DFT results

SrCaSi [Pnma] (temperature: 900, doping: 20) was studied in r2SCAN's bands with HSE06's correction to the gap (with spin-orbit coupling), where its calculated E$_{g}$ with SOC (negative values indicate band overlap) equals 0.85 eV.